Computed values

ZnGeCl6, sheet by HSE06@PBE -> conduction band minimum below the vacuum level 4.66 eV
BiSbS3, sheet, -0.8% biaxial strain in its plane by LDA (remark: doubtful) -> conduction band minimum below the vacuum level 5.37 eV
InGaSe2, sheet by WC (remark: doubtful) -> conduction band minimum below the vacuum level 4.34 eV
B2 N1 P1, isolated sheet, -1.5% in-plane biaxial strain by WC -> conduction band minimum below the vacuum level 3.14 eV
Mo1 Te4 W1, isolated sheet, in-plane uniaxial ε = -0.75%, ⊥ shortest lattice translation by GGA-PBE -> conduction band minimum below the vacuum level 3.56 eV
Ga1 Te1, isolated sheet by PBEsol+D3 -> conduction band minimum below the vacuum level 3.59 eV
S1 Se1 Zr1, isolated sheet by LDA -> conduction band minimum below the vacuum level 5.43 eV
Ga2 Se1 Te1, isolated sheet by r²SCAN (remark: doubtful) -> conduction band minimum below the vacuum level 4.04 eV
Hf3 Se8 Zr1, isolated sheet, +2.25% in-plane biaxial strain by WC -> conduction band minimum below the vacuum level 5.10 eV
PtPdSe2S2, sheet, +1.5% uniaxial strain along a shortest lattice vector, other dimensions held by PW91 (remark: doubtful) -> conduction band minimum below the vacuum level 4.60 eV
Ge1 S4 Sb2, isolated sheet by r²SCAN (remark: doubtful) -> conduction band minimum below the vacuum level 6.01 eV
In2SeS, sheet, +1.2% biaxial strain in its plane by LDA (remark: doubtful) -> conduction band minimum below the vacuum level 4.82 eV